Computed values

[HSE06 on r²SCAN+rVV10 geometries] 5-layer stack of WSe2 in AbA BcB CbC BcB CaC stacking, sites lettered from the bottom, anions in capitals (remark: not checked against measurements): valence band edge Ev at the zone centre relative to the vacuum above the top surface = -5.288 eV, contribution of layer 1 from the bottom to the valence band maximum = 4 %, contribution of layer 2 from the bottom to the valence band maximum = 22 %, contribution of layer 3 from the bottom to the valence band maximum = 37 %, contribution of layer 4 from the bottom to the valence band maximum = 29 %, contribution of layer 5 from the bottom to the valence band maximum = 8 %